Relaxed structures from a DFT study of these cases:
- a regular Si-Si bond with added Cl near the interface of SiO2 on Si0.75Ge0.25(001) strained to Si
- a regular Si-Si bond near the interface of SiO2 on Si0.75Ge0.25(001) strained to Si

They can include metastable forms and reference structures, such as a clean host or a free molecule. Learned potentials proposed many of the starting structures, and made any amorphous part.

A periodic cell (ClGe20H6O69Si113, net moment 1 μB), relaxed in r2SCAN:
209
Lattice="10.8886 0 0 0 10.8886 0 0.5327 0.1803 30.2467" pbc="T T T"
O 2.801 8.162 0.142
O 8.317 2.683 0.231
Si 4.394 4.106 0.646
Si 1.636 7.073 0.579
Si 3.913 9.291 0.62
Si 1.263 1.26 0.703
Si 7.445 7.35 0.732
Si 9.122 9.09 0.722
Si 7.23 1.552 0.752
Si 9.438 3.752 0.808
Si 2.793 5.391 1.836
Si 8.319 5.496 1.938
Si 0.08 8.182 1.94
Si 5.571 8.171 1.915
Si 5.676 2.751 2.048
Si 2.805 10.894 1.956
Si 8.272 10.825 2.075
Si 10.923 2.585 2.164
Si 4.201 6.74 3.235
Si 4.21 1.366 3.301
Si 1.497 4.035 3.303
Si 9.699 6.772 3.347
Si 1.464 9.512 3.326
Si 7.009 4.119 3.379
Si 6.846 9.51 3.384
Si 9.607 1.241 3.495
Si 2.871 8.13 4.63
Si 2.875 2.717 4.687
Ge 0.137 5.375 4.735
Ge 5.534 5.406 4.715
Si 8.296 8.145 4.681
Si 8.313 2.715 4.758
Ge 0.12 10.781 4.813
Ge 5.505 10.869 4.762
Ge 1.525 1.343 6.122
Ge 6.938 1.359 6.147
Si 4.2 4.027 6.126
Ge 1.545 6.785 6.104
Ge 6.952 6.786 6.112
Si 4.164 9.448 6.112
Si 9.67 4.011 6.151
Si 9.617 9.427 6.159
Si 0.135 2.673 7.525
Si 5.556 2.701 7.519
Si 2.88 5.391 7.509
Si 8.309 5.374 7.489
Si 5.557 8.135 7.493
Si 11.012 8.102 7.5
Si 2.852 10.816 7.497
Si 8.304 10.832 7.513
Si 4.2 1.312 8.833
Si 9.664 6.73 8.842
Si 9.655 1.31 8.884
Si 1.529 4.006 8.857
Si 6.963 4.019 8.868
Si 4.222 6.768 8.875
Si 1.495 9.453 8.856
Si 6.942 9.464 8.853
Si 2.895 2.666 10.227
Ge 11.017 5.342 10.226
Si 2.866 8.13 10.24
Si 8.323 8.099 10.19
Ge 5.541 10.822 10.215
Si 8.312 2.676 10.259
Ge 5.589 5.373 10.257
Ge 11.022 10.803 10.261
Ge 6.909 1.309 11.646
Si 4.232 3.986 11.643
Ge 1.531 6.715 11.633
Si 9.649 9.399 11.61
Si 4.194 9.486 11.643
Ge 1.566 1.299 11.656
Si 9.68 3.996 11.657
Ge 6.998 6.766 11.657
Si 8.262 10.734 12.933
Si 11.067 2.658 13.006
Si 2.916 5.338 13.018
Si 8.366 5.369 13.045
Si 10.999 8.046 12.992
Si 5.567 8.147 12.97
Si 5.537 2.662 13.082
Si 2.907 10.824 13.102
Si 9.65 1.208 14.183
Si 4.27 6.767 14.325
Si 1.519 9.348 14.322
Si 1.578 3.979 14.393
Si 6.992 4.003 14.364
Si 6.925 9.43 14.372
Si 4.207 1.335 14.548
Si 9.685 6.739 14.451
Si 10.93 10.658 15.51
Si 8.405 2.6 15.596
Ge 5.727 5.5 15.709
Si 2.89 8.042 15.741
Ge 11.133 5.374 15.788
Si 8.254 8.083 15.774
Ge 5.688 10.863 15.838
Si 3.004 2.861 15.961
O 0.988 0.782 16.383
Si 10.046 3.604 16.907
Si 4.151 9.514 17.038
Si 9.444 9.655 16.978
Si 7.386 1.142 17.086
Si 4.21 4.462 17.092
Si 1.843 6.486 17.176
Ge 6.961 6.807 17.303
O 2.252 2.546 17.442
Si 0.727 1.967 17.454
O 8.539 10.939 17.504
H 3.155 10.457 17.629
O 3.06 5.5 17.665
H 9.52 3.982 18.232
O 10.126 8.9 18.264
O 6.868 1.938 18.415
O 5.042 3.885 18.37
O 1.109 7.062 18.517
O 11.088 1.301 18.822
Si 5.221 8.982 19.026
O 9.52 6.394 19.148
Si 10.606 7.618 19.139
Si 6.295 3.253 19.169
O 7.494 4.35 19.34
Cl 7.299 9.022 19.289
Si 7.959 5.926 19.383
O 4.898 10.367 19.832
O 4.744 7.722 19.947
Si 10.767 1.304 20.397
O 5.725 2.799 20.607
O 10.881 8.172 20.635
O 9.165 1.242 20.728
O 7.712 6.346 20.946
O 0.532 2.653 20.985
O 0.523 10.819 20.977
O 3.153 3.121 21.226
Si 5.273 10.583 21.397
Si 4.543 7.713 21.569
Si 10.748 9.474 21.593
O 6.828 10.982 21.584
Si 4.556 2.482 21.678
O 1.462 5.035 21.731
Si 8.399 0.316 21.838
Si 1.671 3.413 21.837
O 3.008 7.286 21.821
O 4.349 0.895 21.904
O 9.169 9.773 21.86
O 4.891 9.194 22.148
O 5.535 6.67 22.294
Si 7.076 6.192 22.427
Si 2.247 6.119 22.643
O 7.128 4.654 22.953
O 0.622 9.193 22.976
O 5.061 3.007 23.108
O 8.565 1.043 23.268
O 1.503 2.848 23.339
O 3.393 5.299 23.432
O 7.824 7.099 23.545
O 1.259 6.769 23.732
Si 6.223 3.736 23.94
H 2.038 3.219 24.049
Si 0.639 8.177 24.222
Si 7.974 1.275 24.745
O 7.095 2.642 24.746
O 10.04 7.885 24.72
O 5.43 4.695 24.984
Si 3.893 5.203 24.955
Si 8.575 7.307 24.967
O 7.068 10.865 25.157
O 1.482 8.826 25.416
O 2.831 4.139 25.585
O 3.843 6.653 25.648
O 9.241 1.477 25.732
O 8.673 5.875 25.739
O 7.851 8.415 25.902
O 5.34 8.867 25.967
Si 6.784 9.603 26.149
H 2.877 10.759 26.237
O 0.713 2.698 26.365
Si 4.442 7.722 26.706
Si 2.146 9.57 26.685
Si 10.098 2.27 26.846
Si 1.992 3.566 26.845
O 9.314 3.655 27.178
Si 8.904 5.228 27.208
O 3.186 8.505 27.367
O 3.014 2.621 27.664
O 5.179 4.173 27.664
O 1.547 4.833 27.733
O 0.996 10.019 27.73
O 6.866 10.212 27.651
O 5.317 6.863 27.78
O 5.304 1.464 27.967
O 7.516 5.366 28.014
O 10.098 6.06 27.955
O 10.269 1.238 28.093
Si 4.494 2.828 28.277
Si 5.941 5.463 28.321
Si 6.095 0.257 28.72
Si 0.525 5.542 28.761
Si 10.951 10.815 28.779
O 9.863 9.775 29.396
O 1.347 6.725 29.495
H 7.702 7.29 29.544
O 5.056 10.206 29.533
O 7.171 0.956 29.692
O 10.906 4.429 29.811
O 4.405 3.103 29.87
O 5.728 5.37 29.933
H 2.347 2.398 29.995
O 0.914 0.37 30.074

A periodic cell (ClGe20H6O69Si113, charge -1), relaxed in r2SCAN:
209
Lattice="10.8886 0 0 0 10.8886 0 0.5327 0.1803 30.2467" pbc="T T T"
O 2.827 8.198 0.147
O 8.33 2.711 0.244
Si 4.407 4.105 0.62
Si 1.672 7.101 0.59
Si 3.95 9.319 0.618
Si 1.275 1.276 0.684
Si 7.257 1.559 0.75
Si 9.148 9.091 0.734
Si 9.437 3.781 0.846
Si 7.453 7.375 0.752
Si 2.824 5.413 1.833
Si 2.828 0.042 1.945
Si 5.586 8.204 1.936
Si 5.679 2.756 2.035
Si 8.313 5.524 1.966
Si 0.1 8.196 1.954
Si 8.301 10.845 2.078
Si 0.055 2.608 2.165
Si 4.207 6.776 3.247
Si 4.212 1.401 3.31
Si 1.506 4.075 3.304
Si 1.471 9.556 3.323
Si 6.989 4.146 3.382
Si 9.7 6.806 3.365
Si 6.857 9.555 3.395
Si 9.618 1.276 3.502
Si 2.87 8.175 4.635
Si 2.877 2.763 4.694
Ge 0.142 5.413 4.746
Ge 5.531 5.446 4.731
Si 8.299 8.191 4.696
Si 8.311 2.755 4.759
Ge 0.127 10.821 4.824
Ge 5.508 10.913 4.773
Ge 1.517 1.4 6.132
Si 4.187 4.082 6.143
Ge 1.534 6.841 6.114
Ge 6.942 6.844 6.125
Si 4.152 9.503 6.121
Ge 6.929 1.416 6.16
Si 9.658 4.062 6.159
Si 9.609 9.483 6.175
Si 11.011 2.73 7.537
Si 5.546 2.764 7.534
Si 8.299 5.435 7.499
Si 2.866 5.453 7.525
Si 5.54 8.198 7.507
Si 11.001 8.161 7.516
Si 2.841 10.878 7.51
Si 8.29 10.892 7.529
Si 4.179 1.385 8.85
Si 9.634 1.379 8.9
Si 1.506 4.076 8.873
Si 6.944 4.096 8.883
Si 4.202 6.838 8.893
Si 9.643 6.798 8.858
Si 1.473 9.526 8.871
Si 6.909 9.54 8.873
Si 2.875 2.744 10.247
Ge 10.993 5.413 10.246
Si 8.286 8.168 10.198
Ge 5.517 10.914 10.247
Si 8.295 2.759 10.272
Ge 5.569 5.451 10.279
Si 2.845 8.21 10.255
Ge 10.992 10.873 10.282
Ge 1.5 6.804 11.645
Si 9.585 9.482 11.62
Ge 1.529 1.387 11.67
Ge 6.879 1.428 11.671
Si 4.206 4.075 11.669
Si 9.649 4.08 11.686
Ge 6.972 6.845 11.69
Si 4.159 9.574 11.666
Si 11.035 2.746 13.034
Si 2.892 5.441 13.036
Si 10.923 8.112 12.981
Si 5.543 8.247 12.991
Si 8.209 10.837 12.951
Si 5.529 2.792 13.132
Si 8.332 5.442 13.09
Si 2.856 10.914 13.121
Si 9.59 1.309 14.207
Si 4.25 6.871 14.343
Si 1.404 9.439 14.286
Si 1.543 4.09 14.407
Si 6.875 9.553 14.407
Si 4.184 1.438 14.542
Si 6.955 4.144 14.481
Si 9.642 6.823 14.491
Si 10.876 10.776 15.537
Si 8.364 2.66 15.671
Si 2.788 8.153 15.659
Ge 11.083 5.445 15.838
Ge 5.776 5.767 15.811
Si 8.248 8.234 15.777
Si 3.03 3 15.927
Ge 5.58 10.943 15.892
O 1.049 0.922 16.243
Si 10.051 3.634 16.965
Si 3.948 9.604 17.028
Si 9.42 9.768 17.049
Si 4.235 4.611 17.074
Si 1.832 6.599 17.149
Si 7.309 1.187 17.161
Si 0.797 2.025 17.405
O 2.305 2.64 17.411
Ge 6.981 7.152 17.488
O 3.047 5.613 17.627
O 8.382 10.919 17.639
H 2.996 10.529 17.703
H 9.589 3.973 18.322
O 10.136 8.974 18.282
O 6.859 2.081 18.448
O 5.006 3.966 18.354
O 1.186 7.235 18.497
Si 5.367 8.62 18.549
O 11.215 1.222 18.73
Si 6.359 3.486 19.111
O 7.514 4.61 19.069
O 9.698 6.403 19.17
Si 10.671 7.712 19.162
O 5.688 10.06 19.319
Si 8.098 6.133 19.53
O 4.758 7.599 19.694
Cl 7.793 8.311 20.198
Si 10.99 1.324 20.324
O 5.914 3.157 20.629
O 11.02 8.275 20.647
O 9.412 1.316 20.73
O 0.781 2.708 20.776
Si 5.664 10.48 20.884
O 0.771 10.882 20.98
O 4.657 0.839 21.091
O 8.08 5.778 21.166
O 3.341 3.067 21.262
Si 4.735 7.691 21.312
O 7.105 11.004 21.382
Si 4.78 2.398 21.493
O 1.691 5.071 21.584
Si 10.978 9.558 21.63
Si 1.843 3.447 21.733
O 5.104 9.215 21.748
Si 8.611 0.411 21.821
O 3.213 7.33 21.756
O 5.718 6.62 22.019
O 9.455 9.938 22.033
Si 7.152 5.994 22.453
Si 2.444 6.148 22.526
O 5.239 2.525 23.046
O 0.863 9.211 23.003
O 6.982 4.537 23.146
O 8.571 1.188 23.237
O 1.487 2.921 23.221
O 3.553 5.29 23.347
O 1.436 6.748 23.635
O 7.758 6.972 23.614
H 1.877 3.348 23.991
Si 6.148 3.463 23.996
Si 0.731 8.1 24.16
O 10.091 7.756 24.489
Si 8.049 1.228 24.752
O 7.087 2.516 24.914
Si 3.869 5.135 24.908
Si 8.651 7.218 24.929
O 5.21 4.27 25.038
O 7.246 10.742 25.116
O 2.613 4.293 25.512
O 1.419 8.647 25.505
O 4.03 6.579 25.603
O 9.331 1.431 25.727
O 8.793 5.806 25.736
O 8.018 8.341 25.932
O 5.487 8.799 25.951
Si 6.933 9.525 26.143
H 2.856 10.643 26.115
O 0.757 2.669 26.405
Si 4.563 7.668 26.672
Si 2.178 9.466 26.667
Si 2.021 3.576 26.83
Si 10.147 2.223 26.866
O 9.362 3.603 27.226
Si 9 5.191 27.214
O 3.288 8.444 27.307
O 3.167 2.65 27.487
O 6.951 10.19 27.633
O 5.355 4.153 27.677
O 5.411 6.841 27.792
O 1.106 9.968 27.781
O 1.646 4.748 27.868
O 10.214 6.029 27.919
O 5.375 1.446 27.973
O 10.327 1.175 28.098
O 7.638 5.398 28.055
Si 4.589 2.834 28.227
Si 6.058 5.459 28.344
Si 6.173 0.232 28.703
Si 0.595 5.536 28.798
Si 11.014 10.76 28.791
O 9.913 9.727 29.396
O 1.398 6.751 29.498
O 5.128 10.189 29.524
H 7.704 7.332 29.563
O 7.24 0.939 29.684
O 4.39 3.138 29.813
H 2.319 2.383 29.916
O 10.914 4.488 29.876
O 5.801 5.362 29.951
O 0.931 0.337 30.112

A periodic cell (ClGe20H6O69Si113, charge +1), relaxed in HSE06:
209
Lattice="10.8886 0 0 0 10.8886 0 0.5327 0.1803 30.2467" pbc="T T T"
O 2.829 8.2 0.178
O 8.325 2.724 0.285
Si 1.676 7.104 0.615
Si 3.945 9.323 0.648
Si 1.276 1.272 0.702
Si 4.402 4.11 0.65
Si 7.256 1.573 0.782
Si 7.459 7.38 0.784
Si 9.155 9.094 0.758
Si 9.438 3.785 0.883
Si 2.828 5.424 1.858
Si 2.82 0.04 1.97
Si 8.314 5.53 1.992
Si 0.102 8.198 1.973
Si 5.589 8.21 1.953
Si 5.673 2.76 2.059
Si 8.305 10.851 2.091
Si 0.063 2.607 2.184
Si 4.207 1.403 3.322
Si 1.511 4.079 3.315
Si 4.21 6.786 3.259
Si 1.47 9.556 3.339
Si 6.987 4.152 3.394
Si 9.702 6.812 3.379
Si 6.861 9.562 3.402
Si 9.62 1.279 3.513
Si 2.874 8.182 4.639
Si 2.882 2.771 4.7
Ge 5.532 5.455 4.735
Si 8.303 8.201 4.696
Ge 5.51 0.031 4.776
Si 8.314 2.763 4.758
Ge 0.146 5.417 4.75
Ge 0.127 10.824 4.832
Ge 1.519 1.408 6.128
Si 4.192 4.091 6.142
Ge 1.54 6.847 6.112
Ge 6.945 6.854 6.118
Si 4.153 9.511 6.119
Ge 6.933 1.424 6.155
Si 9.661 4.068 6.155
Si 9.61 9.487 6.177
Si 11.014 2.739 7.527
Si 5.554 2.776 7.526
Si 8.303 5.445 7.484
Si 2.874 5.462 7.516
Si 5.543 8.207 7.494
Si 11.008 8.168 7.507
Si 2.845 10.887 7.5
Si 8.296 10.902 7.52
Si 4.183 1.398 8.828
Si 9.648 6.804 8.838
Si 6.912 9.549 8.85
Si 9.64 1.389 8.883
Si 1.516 4.083 8.853
Si 6.953 4.109 8.866
Si 4.205 6.852 8.876
Si 1.477 9.535 8.855
Si 2.882 2.754 10.222
Si 8.309 2.775 10.246
Ge 11.001 5.418 10.217
Si 2.853 8.225 10.232
Si 8.293 8.181 10.163
Ge 5.52 10.924 10.216
Ge 5.572 5.465 10.254
Ge 11 10.887 10.263
Ge 1.544 1.397 11.646
Ge 6.877 1.447 11.628
Si 4.208 4.089 11.638
Ge 1.499 6.821 11.61
Ge 6.983 6.861 11.65
Si 9.582 9.494 11.585
Si 4.159 9.597 11.639
Si 9.677 4.076 11.658
Si 10.93 8.14 12.94
Si 5.56 8.273 12.942
Si 8.225 10.874 12.9
Si 11.055 2.744 13.019
Si 2.871 5.438 12.993
Si 8.354 5.453 13.021
Si 5.522 2.795 13.09
Si 2.866 10.931 13.104
Si 9.615 1.298 14.186
Si 4.215 6.917 14.25
Si 1.396 9.467 14.259
Si 1.558 4.088 14.395
Si 7.013 4.112 14.381
Si 9.671 6.81 14.419
Si 6.851 9.629 14.351
Si 4.185 1.463 14.528
Si 8.398 2.66 15.626
Ge 5.72 5.674 15.642
Si 2.78 8.173 15.606
Si 8.34 8.332 15.635
Si 10.888 10.788 15.553
Ge 11.098 5.457 15.8
Ge 5.595 0.114 15.904
Si 3.028 3 15.938
O 1.012 0.972 16.259
Si 10.05 3.665 16.936
Ge 6.532 7.562 16.884
Si 3.807 9.756 16.941
Si 4.247 4.618 17.063
Si 1.858 6.607 17.088
Si 9.438 9.781 17.084
Si 7.36 1.239 17.166
Si 0.787 2.061 17.436
O 2.299 2.662 17.422
H 2.836 10.697 17.55
O 3.086 5.65 17.591
O 8.388 10.928 17.656
H 9.506 4.038 18.252
O 5.132 4.105 18.331
O 10.049 8.875 18.306
O 6.985 2.222 18.425
O 1.224 7.264 18.431
Si 5.08 8.728 18.512
O 0.33 1.254 18.761
Si 6.413 3.561 19.143
Si 10.76 7.697 19.179
O 7.551 4.762 19.254
O 5.75 10.003 19.29
O 9.858 6.317 19.357
O 4.631 7.639 19.636
Cl 7.558 7.8 19.583
Si 8.398 5.953 19.954
Si 11.009 1.345 20.362
O 5.925 3.163 20.614
O 11.139 8.288 20.625
O 9.434 1.328 20.766
O 0.793 2.729 20.805
Si 5.691 10.465 20.853
O 4.691 0.825 21.012
O 0.789 10.899 21.01
O 3.357 3.046 21.235
Si 4.744 7.668 21.271
O 7.147 10.95 21.295
Si 4.79 2.376 21.468
O 8.345 5.841 21.547
O 1.733 5.061 21.628
Si 11.006 9.556 21.625
O 5.163 9.18 21.692
Si 8.635 0.353 21.796
Si 1.878 3.439 21.763
O 3.265 7.299 21.785
O 9.426 9.833 21.844
O 5.834 6.619 21.858
Si 7.128 6.011 22.63
Si 2.473 6.141 22.579
O 5.257 2.45 23.008
O 0.8 9.22 23.035
O 8.601 1.026 23.249
O 1.558 2.882 23.237
O 6.87 4.533 23.184
O 3.591 5.301 23.394
O 1.444 6.776 23.634
O 7.574 7.002 23.817
H 1.871 3.327 24.03
Si 6.106 3.383 24.015
Si 0.672 8.084 24.18
O 10.023 7.696 24.411
Si 8.077 1.164 24.765
O 7.116 2.458 24.852
Si 3.867 5.087 24.962
Si 8.626 7.223 25.036
O 5.134 4.11 25.067
O 7.261 10.707 25.163
O 2.561 4.311 25.529
O 1.306 8.614 25.547
O 4.122 6.517 25.638
O 9.354 1.428 25.714
O 8.799 5.799 25.792
O 8.083 8.367 26.05
O 5.529 8.761 25.995
H 2.812 10.585 26.051
Si 6.95 9.518 26.223
O 0.752 2.665 26.433
Si 4.585 7.642 26.706
Si 2.144 9.432 26.665
Si 10.146 2.207 26.883
Si 2.006 3.578 26.862
O 9.348 3.579 27.243
Si 9.002 5.167 27.268
O 3.271 8.405 27.26
O 3.175 2.669 27.49
O 5.357 4.17 27.708
O 6.935 10.211 27.687
O 1.125 9.962 27.805
O 1.641 4.74 27.904
O 5.413 6.846 27.855
O 5.367 1.466 28.01
O 10.216 6.004 27.958
O 10.317 1.141 28.093
O 7.639 5.39 28.095
Si 4.583 2.854 28.255
Si 6.063 5.461 28.395
Si 6.155 0.257 28.75
Si 0.6 5.53 28.84
Si 11.019 10.747 28.808
O 9.928 9.711 29.419
O 1.406 6.744 29.53
H 7.716 7.328 29.596
O 5.113 10.213 29.563
O 7.224 0.96 29.724
O 4.368 3.166 29.833
H 2.345 2.37 29.943
O 10.921 4.491 29.922
O 5.813 5.358 29.996
O 0.923 0.35 30.122

A periodic cell (ClGe20H6O69Si113, charge +1), relaxed in HSE06:
209
Lattice="10.8886 0 0 0 10.8886 0 0.5327 0.1803 30.2467" pbc="T T T"
O 2.826 8.2 0.176
O 8.323 2.725 0.283
Si 4.399 4.111 0.65
Si 1.674 7.104 0.613
Si 3.943 9.323 0.646
Si 1.273 1.272 0.7
Si 7.254 1.573 0.78
Si 7.456 7.38 0.782
Si 9.152 9.094 0.756
Si 9.436 3.785 0.881
Si 2.825 5.425 1.857
Si 2.817 0.04 1.968
Si 8.312 5.53 1.99
Si 0.1 8.199 1.971
Si 5.586 8.211 1.951
Si 5.671 2.76 2.058
Si 8.302 10.851 2.089
Si 0.061 2.608 2.182
Si 4.204 1.404 3.32
Si 1.508 4.08 3.313
Si 4.207 6.787 3.257
Si 1.467 9.556 3.337
Si 6.985 4.152 3.392
Si 9.7 6.813 3.377
Si 6.859 9.562 3.4
Si 9.618 1.28 3.511
Si 2.872 8.183 4.637
Si 2.879 2.771 4.698
Ge 0.144 5.418 4.748
Ge 5.53 5.455 4.732
Si 8.301 8.202 4.694
Ge 5.508 0.031 4.774
Si 8.312 2.764 4.756
Ge 0.124 10.824 4.83
Ge 1.517 1.408 6.125
Si 4.19 4.091 6.14
Ge 1.538 6.847 6.11
Ge 6.943 6.854 6.116
Si 4.151 9.511 6.117
Ge 6.931 1.424 6.153
Si 9.658 4.068 6.153
Si 9.607 9.488 6.175
Si 11.012 2.739 7.525
Si 5.552 2.776 7.523
Si 8.301 5.445 7.482
Si 2.872 5.462 7.514
Si 5.541 8.207 7.492
Si 11.005 8.168 7.505
Si 2.842 10.887 7.498
Si 8.293 10.902 7.517
Si 4.18 1.398 8.825
Si 9.646 6.804 8.835
Si 6.91 9.549 8.848
Si 9.637 1.389 8.881
Si 1.514 4.083 8.851
Si 6.951 4.11 8.864
Si 4.203 6.853 8.873
Si 1.475 9.536 8.853
Si 2.88 2.754 10.219
Si 8.307 2.776 10.244
Ge 10.999 5.418 10.214
Si 2.851 8.225 10.23
Si 8.291 8.181 10.16
Ge 5.518 10.924 10.213
Ge 5.57 5.465 10.251
Ge 10.997 10.887 10.26
Ge 1.542 1.397 11.644
Ge 6.875 1.447 11.625
Si 4.206 4.089 11.636
Ge 1.497 6.821 11.607
Ge 6.981 6.862 11.647
Si 9.58 9.494 11.583
Si 4.157 9.597 11.636
Si 9.675 4.076 11.655
Si 10.928 8.14 12.938
Si 5.558 8.273 12.94
Si 8.222 10.875 12.898
Si 11.053 2.744 13.017
Si 2.869 5.438 12.99
Si 8.352 5.453 13.019
Si 5.519 2.795 13.088
Si 2.863 10.931 13.101
Si 9.613 1.298 14.183
Si 4.213 6.917 14.247
Si 1.394 9.467 14.257
Si 6.848 9.629 14.348
Si 1.556 4.088 14.392
Si 7.011 4.112 14.378
Si 9.669 6.81 14.416
Si 4.182 1.463 14.525
Si 8.396 2.659 15.623
Ge 5.718 5.673 15.64
Si 2.778 8.173 15.603
Si 8.337 8.332 15.632
Si 10.886 10.788 15.551
Ge 11.096 5.457 15.797
Ge 5.592 0.113 15.902
Si 3.026 3 15.935
O 1.009 0.972 16.257
Si 10.048 3.665 16.933
Ge 6.528 7.562 16.881
Si 3.804 9.757 16.939
Si 4.244 4.618 17.06
Si 1.856 6.607 17.085
Si 9.436 9.781 17.081
Si 7.358 1.239 17.162
Si 0.785 2.062 17.434
O 2.297 2.662 17.419
H 2.833 10.698 17.545
O 3.084 5.65 17.588
O 8.386 10.927 17.653
H 9.503 4.039 18.249
O 5.13 4.104 18.328
O 10.047 8.875 18.303
O 6.983 2.221 18.421
O 1.222 7.264 18.429
Si 5.076 8.729 18.51
O 11.217 1.255 18.759
Si 6.411 3.561 19.139
Si 10.758 7.697 19.176
O 7.548 4.761 19.25
O 5.747 10.004 19.288
O 9.856 6.317 19.354
O 4.627 7.641 19.634
Cl 7.554 7.798 19.575
Si 8.395 5.953 19.95
Si 11.006 1.345 20.36
O 5.924 3.162 20.611
O 11.137 8.288 20.622
O 9.43 1.329 20.764
O 0.79 2.73 20.804
Si 5.688 10.466 20.851
O 4.688 0.826 21.011
O 0.786 10.9 21.007
O 3.355 3.048 21.228
Si 4.74 7.669 21.269
O 7.143 10.951 21.295
Si 4.786 2.378 21.465
O 8.342 5.843 21.543
O 1.729 5.061 21.629
Si 11.002 9.556 21.622
O 5.159 9.181 21.69
Si 8.632 0.353 21.793
Si 1.876 3.439 21.761
O 3.262 7.3 21.783
O 9.422 9.832 21.839
O 5.83 6.621 21.856
Si 7.126 6.012 22.627
Si 2.47 6.142 22.578
O 5.251 2.454 23.005
O 0.796 9.22 23.032
O 8.601 1.024 23.247
O 1.561 2.878 23.234
O 6.868 4.534 23.181
O 3.588 5.303 23.393
O 1.441 6.777 23.633
O 7.572 7.002 23.815
H 1.874 3.321 24.028
Si 6.104 3.384 24.012
Si 0.669 8.086 24.178
O 10.02 7.697 24.411
Si 8.074 1.164 24.762
O 7.113 2.458 24.846
Si 3.865 5.088 24.961
Si 8.623 7.224 25.035
O 5.134 4.113 25.065
O 7.258 10.707 25.161
O 2.56 4.31 25.527
O 1.303 8.617 25.544
O 4.118 6.518 25.638
O 9.35 1.43 25.712
O 8.797 5.8 25.791
O 8.079 8.367 26.048
O 5.525 8.762 25.994
H 2.809 10.587 26.051
Si 6.946 9.519 26.221
O 0.748 2.666 26.43
Si 4.582 7.643 26.705
Si 2.141 9.434 26.664
Si 10.142 2.208 26.882
Si 2.002 3.579 26.86
O 9.345 3.58 27.243
Si 8.998 5.168 27.267
O 3.267 8.407 27.259
O 3.17 2.67 27.491
O 5.35 4.173 27.706
O 6.931 10.212 27.684
O 1.122 9.964 27.804
O 1.636 4.743 27.899
O 5.409 6.848 27.855
O 5.363 1.468 28.009
O 10.21 6.006 27.96
O 10.313 1.142 28.091
O 7.634 5.391 28.092
Si 4.579 2.856 28.255
Si 6.058 5.462 28.393
Si 6.152 0.259 28.748
Si 0.596 5.531 28.839
Si 11.015 10.748 28.807
O 9.925 9.712 29.417
O 1.403 6.744 29.528
H 7.713 7.327 29.594
O 5.11 10.215 29.562
O 7.221 0.961 29.722
O 4.364 3.167 29.833
H 2.342 2.369 29.941
O 10.92 4.49 29.92
O 5.81 5.359 29.995
O 0.919 0.351 30.121
